Simulation summary

Calculations on Cd2SSe (space group P-4m2) (using the Hg2SSe cell parameters) with HSE yield a theoretical bandgap energy of 1.74 eV.